Computed values

r2SCAN+D3(BJ) predicts that BeO (P42/mnm, #136) (+3% biaxial strain in the (110) plane) has a theoretical minimum direct band gap of 7.624 eV. As measured, unstrained BeO (P63mc) has a band gap of 10.6 eV.
optPBE-vdW predicts that MgScPtCu (F-43m, #216) has an average DOS within approximately ±0.2 eV of the Fermi level of 0.626 states/eV per atom and a ⟨v_F⟩ of 5.728 10⁵ m/s.
Stillinger-Weber (force field) predicts that CdHg2S3 (Cmc21, #36) has a bulk modulus of 66 GPa.
WC gives In2AgZn (P4mm, #99) an average DOS within approximately ±0.2 eV of the Fermi level of 0.365 states/eV per atom.
DFT (PBEsol) gives Rb2H2Se (C2/c) a Voigt–Reuss–Hill shear modulus of 6.25 GPa, a modulus of elasticity (Hill average) of 16.55 GPa, a ν_H of 0.324, a v_L (polycrystal) of 2.679 km/s and a transverse wave speed c_T in a polycrystalline solid of 1.368 km/s.
OFR2 gives SbRh3 (Pm-3m, #221) (+1.2% biaxial strain in the (001) plane) an average DOS within approximately ±0.2 eV of the Fermi level of 0.553 states/eV per atom, a ⟨v_F⟩ of 3.295 10⁵ m/s, a total energy per atom referenced to zero strain of 4.155 meV atom⁻¹ and a mean in-plane normal stress in the tension-positive convention of 4.027 GPa.
r2SCAN meta-GGA gives Mg2Zn3S4Te (R3m, #160) (+1.5% biaxial strain in the (0001) plane, other dimensions held) a theoretical minimum direct band gap of 0.736 eV.
HSE06 hybrid DFT predicts that AcGaF6 (R-3m, #166) (at 4 GPa) has a cell parameter a of 7.071 angstrom, a cell parameter along the c axis of 6.892 angstrom, a mass density of 6.857 g/cm3, a mean distance to the closest neighbouring atom of 1.967 angstrom, a d_min(Ga–first shell) of 1.874 angstrom and a first-shell Ga bond distance (max.) of 1.874 angstrom.